Calculated properties

GGA-PBEsol predicts that Ga3PAsSb (space group Imm2) has an isotropic aggregate V_S of 2.801 km/s and a Debye temperature from elastic constants of 322.9 K.
GGA-PBEsol predicts that LiSr2NTe (space group P4/mmm) (remark: without LO-TO splitting) has a highest optical phonon frequency at Γ of 358 1/cm.
r²SCAN gives ordered Hg0.25Mg0.75Te0.5Se0.5 (space group Amm2) a V/N of 30 Å3/atom.
GGA-PBEsol predicts that Mg6SSe2Te3 (space group Pm) has a ΔE_f of -1.0 eV/atom.
HISS gives cesium zinc bismuth arsenide (CsZn4BiAs2) (space group P4/mmm) (+1% strain applied along the [001] axis) a V/N of 26 Å3/atom.
Hartree-Fock predicts that LuScAs2O8 (space group I-4m2) (+3% [001]/[100] shear strain) has a theoretical energy band gap of 15.4 eV.
GGA-PBEsol predicts that ScYN2 (space group Pmmm) has a bulk elastic modulus of 188 GPa.
HSE predicts that Na2YBiTe3Se (space group Pm) has a ρ of 5.418 g/cm3, a mean NN distance of 3.022 angstrom, an a of 7.628 angstrom, a cell length b of 4.351 angstrom, a length of lattice vector c of 7.857 angstrom and a cell angle beta (conventional cell) of 108.8 degrees.